First-principles data

a β-Al₀.₂₅Ga₁.₇₅O₃/β-Al₀.₇₅In₀.₅Ga₀.₇₅O₃ heterostructure on β-Al₀.₂₅Ga₁.₇₅O₃(010) was studied in a dielectric-dependent hybrid+SOC (remark: this method failed a lab check: barrier for holes), where its valence-band edge of the first layer above that of the second layer equals -0.0500 eV.